Computed values

1. amorphous oxide of In and Zn in the atomic ratio 1:3, O atom (neighbours Zn at 1.94 Å (which has 4 O), Zn at 1.95 Å (5 O), Zn at 1.96 Å (4 O), Zn at 2.04 Å (4 O)), defect-free, melt-quenched sample 7, broadened by 1 eV, energy scale aligned to the experimental peak of ZnO: r2SCAN with half a core hole (remark: such values missed their lab check; a learned potential made the glass) O K-edge absorption threshold (taken at a cross-section of 0.25 Mb) 531.90 eV, O K-edge XAS intensity-weighted average energy (IWAE, 528–548 eV) 539.17 eV, O K-edge XANES peak energy (peak 1 of 4) 534.3 eV, energy position of oxygen K-edge XANES peak 2 of 4 538.5 eV, O K-edge XANES peak position (peak 3 of 4) 541.1 eV, O K-edge NEXAFS peak position (4th of 4) 547.3 eV
2. [Mg(C₆H₆O₇)(H₂O)₃] in aqueous solution, octahedral, singlet, ligand bound by 1 alcohol OH and 2 carboxyl O, protonated at carboxyl O and coordinated alcohol O; ligand, in any protonation state: citrate: ωB97M-V/SMD//B3LYP-D4 with no outer waters Wiberg bond order, Mg–carboxyl O (minimum) 0.10, maximum bond order (Wiberg) between Mg and a coordinated carboxyl O 0.11, Wiberg bond order from magnesium to the ligand's alcohol OH 0.07, Wiberg bond index between magnesium and the aqua ligand 0.09
3. amorphous multicomponent oxide with In, Ga and Zn cations in a mole ratio of 1:3:6, Zn atom (bonded to 5 O; 2.51 Å from the defect) at two interstitial H from a split H2 (charge 0; as one H on metal and a hydroxyl; the metals nearest to either H are Zn at 1.7 Å, Zn at 1.8 Å, Ga at 2.3 Å, Zn at 2.5 Å and In at 2.7 Å): LAK on r2SCAN geometries (remark: such values missed their lab check; a learned potential made the glass; the sign means little, as η is near 1) ⁶⁷Zn NQCC (C_Q) -8.9 MHz
4. amorphous InGaZnO₄ slab, bare before 12.0 HCl per nm² were added, recoil ejection of Ga(OH2) from the surface, E_recoil = 20.41 eV applied to Ga(OH₂) as a whole along the outward surface normal, 4 Ga-O surface bonds, Ga 6.90 Å below the topmost atom, 1.16 nm² cell, 0 K, single trajectory, desorbing fragment = kicked atoms and any ligands dragged along, minus those lost: r2SCAN molecular dynamics (remark: may be off, as the trajectory didn't conserve energy well; a learned potential made the glass) maximum decelerating force on the outgoing fragment 9.35 eV/Å, Δz at F_max for the departing fragment 1.04 Å